First-principles data

Q: What does r2SCAN give for Sc4In5Al2 (P2/m)?
A: The (ρλ)_max (worst transport axis) is 39.4 ×10⁻¹⁶ Ω m².